First-principles data

## (100)-oriented orthorhombic NbWMo2 surface (No. 71), 9.5 Å thick film
PBEsol results
work function: 4.11 eV